Computed values

Crystal  Symmetry  Case  Method  Result
monoclinic Ga6In3As8Te  Cm  near configuration  HSE  theoretical widest gap near the Fermi level 0.479 eV; theoretical gap between filled and empty levels 0.000 eV
TaNb2W3  P4/mmm  -  r²SCAN+SOC  volume 16.8 Å³ per atom
SrLa4Ag5  P4/mmm  (110) surface, 10.7 Å film  GGA-PBEsol  density of states within about 0.2 eV of the Fermi level 1.084 states/eV per atom
rhombohedral InSbO3  R3m  Pb at the Sb position (PbSb), 1/7 substitution  DD-r²SCANH  theoretical widest gap near the Fermi level 3.074 eV; theoretical gap between filled and empty levels 2.115 eV; net spin moment of the cell 1 μB; largest spin moment on one atom 0.157 μB